{"formula": "RuO4", "sg": "#15", "case": "+2% biaxial strain in (001), no Poisson relaxation", "xc": "rev-vdW-DF2", "m_e* [mₑ]": 2.47}
{"formula": "C5H10N10S2", "sg": "#2", "xc": "HISS", "m_e* [mₑ]": 2.56}
{"formula": "anti-La2O3-type Mg3N2", "xc": "DFT-HSE06", "m_e* [mₑ]": 0.20}
{"formula": "ZrSn2Se6", "sg": "P-3m1", "xc": "r2SCAN+D3(BJ)", "m_e* [mₑ]": 0.44}
{"formula": "C5H10CdN4O4S2", "sg": "P212121", "case": "at 2 GPa", "xc": "r2SCAN+D3(BJ)", "m_e* [mₑ]": 3.11}
{"formula": "C4H4O2", "sg": "#4", "case": "at 0.5 gigapascals", "xc": "HSE06+D3", "m_e* [mₑ]": 1.69}
{"formula": "Ga2HgSSe3", "sg": "#1", "xc": "mBJ", "m_e* [mₑ]": 0.21}
{"formula": "AlPO4", "sg": "P6422", "xc": "DFT-PBEsol", "m_e* [mₑ]": 0.54}
{"formula": "SnSi5C6", "sg": "#146", "case": "uniaxial strain ε = -2% along [0001]", "xc": "DFT-r2SCAN", "m_e* [mₑ]": 0.38}
{"formula": "α-quartz SiO2", "sg": "#154", "xc": "DFT-r2SCAN", "m_e* [mₑ]": 0.50, "measured": "SiO2 (amorphous): electron mass = 0.5 m_e (film, tunnelling effective mass, thermally grown thin oxide, Fowler-Nordheim tunnelling)"}
{"formula": "AgK2F3", "sg": "#164", "xc": "DFT-HSE06", "m_e* [mₑ]": 0.71}
{"formula": "C12H12S4", "sg": "#14", "case": "at 2 gigapascals", "xc": "DFT (LDA)", "m_e* [mₑ]": 6.78}
{"formula": "InSiGe2C3N", "sg": "#6", "case": "constrained to the GaSiGe2C3N lattice", "xc": "DFT (LDA)", "m_e* [mₑ]": 0.38}
{"formula": "Ir2Cd2RbKCl12", "sg": "#5", "case": "+2% strain along [100], no Poisson relaxation", "xc": "DFT-r2SCAN", "remark": "doubtful", "m_e* [mₑ]": 4.78}
{"formula": "C6H6O7", "sg": "#19", "case": "at 1.5 gigapascals", "xc": "TASK", "remark": "doubtful", "m_e* [mₑ]": 6.55}
{"formula": "C4H5IN2O", "sg": "P-1", "case": "at 4 GPa", "xc": "GLLB-SC", "remark": "doubtful", "m_e* [mₑ]": 2.28}
{"formula": "Li2Se", "sg": "#224", "xc": "DFT-PBEsol", "m_e* [mₑ]": 0.36}
{"formula": "BeLi2SiTe4", "sg": "#1", "xc": "DFT-PBEsol", "m_e* [mₑ]": 0.49}
{"formula": "C3BrN", "sg": "#11", "xc": "r2SCAN+D3(BJ)", "m_e* [mₑ]": 0.99}
{"formula": "P4SeO7", "sg": "P-1", "xc": "r2SCAN+D3(BJ)", "m_e* [mₑ]": 1.24}
{"formula": "Na2ZnBr2I2", "sg": "P1", "xc": "DFT-HSE06", "m_e* [mₑ]": 0.38}
{"formula": "C8H8OS2", "sg": "#2", "case": "+1.5% biaxial strain in (001), no Poisson relaxation", "xc": "HSE06+D3(BJ)", "m_e* [mₑ]": 4.49}
{"formula": "Si4H8N2S2", "sg": "C2/c", "case": "-3% biaxial strain in the (100) plane, other dimensions held", "xc": "r2SCAN+rVV10", "m_e* [mₑ]": 1.38}
{"formula": "Zn6HgS7", "sg": "#160", "xc": "r2SCAN+rVV10", "m_e* [mₑ]": 0.19}